Simulation summary

- gaseous Nb(NtBu)Br2⁺, singlet, cation of: dibromo(tert-butylimido)niobium: ωB97X-D3(BJ) Hirshfeld charge on the Nb atom 0.96 e, Hirshfeld charge on the tert-butylimido ligand 0.07 e, Hirshfeld charge on each Br atom -0.02 e
- gaseous NbMe⁻, quartet, anion of: methylniobium: ωB97X-D3(BJ) (remark: a ground state's spin is unsure) Hirshfeld charge on the Nb atom -0.57 e, Hirshfeld charge on the methyl ligand -0.43 e, Hirshfeld spin population on the Nb atom 2.93, Hirshfeld spin population on the methyl ligand 0.07
- gaseous NbO(OH)⁺, doublet, cation of: hydroxooxoniobium: ωB97X-D3(BJ) Hirshfeld charge on the Nb atom 1.32 e, Hirshfeld charge on the lone O on the central Nb -0.27 e, Hirshfeld charge on the hydroxo ligand -0.04 e, Hirshfeld spin population on the Nb atom 0.97, Hirshfeld spin population on the lone O on the central Nb 0.00, Hirshfeld spin population on the hydroxo ligand 0.03
- gaseous NbBr4, name: niobium tetrabromide: ωB97X-D3(BJ) Hirshfeld charge on the Nb atom 0.55 e, Hirshfeld charge on each Br atom -0.14 e, Hirshfeld spin population on the Nb atom 0.79, Hirshfeld spin population on each Br atom 0.05
- gaseous Nb(O)H3, name: trihydridooxoniobium: ωB97X-D3(BJ) Hirshfeld charge on the Nb atom 0.81 e, Hirshfeld charge on the O atom -0.35 e, Hirshfeld charge on each H atom -0.16 e
- gaseous NbBr4⁻, triplet, anion of: niobium tetrabromide: ωB97X-D3(BJ) Hirshfeld charge on the Nb atom 0.37 e, Hirshfeld charge on each Br atom -0.34 e, Hirshfeld spin population on the Nb atom 1.63, Hirshfeld spin population on each Br atom 0.09
- gaseous NbF2Cl2, name: dichlorodifluoroniobium: ωB97X-D3(BJ) Hirshfeld charge on the Nb atom 0.86 e, Hirshfeld charge on each F atom -0.24 e, Hirshfeld charge on each Cl atom -0.19 e, Hirshfeld spin population on the Nb atom 0.80, Hirshfeld spin population on each F atom 0.02, Hirshfeld spin population on each Cl atom 0.08
- gaseous Nb(NMe2), name: (dimethylamido)niobium: ωB97X-D3(BJ) Hirshfeld charge on the Nb atom 0.18 e, Hirshfeld charge on the dimethylamido ligand -0.18 e, Hirshfeld spin population on the Nb atom 3.89, Hirshfeld spin population on the dimethylamido ligand 0.11
- gaseous Nb(OMe)⁺, quartet, cation of: methoxoniobium: ωB97X-D3(BJ) Hirshfeld charge on the Nb atom 0.94 e, Hirshfeld charge on the methoxo ligand 0.06 e, Hirshfeld spin population on the Nb atom 3.00, Hirshfeld spin population on the methoxo ligand 0.00
- gaseous Nb(NMe2)4⁺, singlet, cation of: tetrakis(dimethylamido)niobium: ωB97X-D3(BJ) Hirshfeld charge on the Nb atom 0.88 e, Hirshfeld charge on each dimethylamido ligand 0.03 e